Simulation summary

At the PBEsol ΔSCF on r²SCAN+rVV10 geometries level, a C atom (in C2H5S; bonded to 3 H and C) of reacted EtSH (split into C2H5S (on Y) and H (on O)) on bare (111) slab of bixbyite-phase Y2O3 (θ = 0.52 nm⁻²) (remark: its lab check passed, but had no case like this; other products may be lower) shows a C 1s binding energy (referenced to the vacuum level of the adsorbate-free surface, calibrated to one measured line) of 289.75 eV.